Computed values

With r²SCAN, we obtain for Ca3HfTiO7 (I4mm) (at 4 GPa) a conduction-band effective mass of 0.69 m0.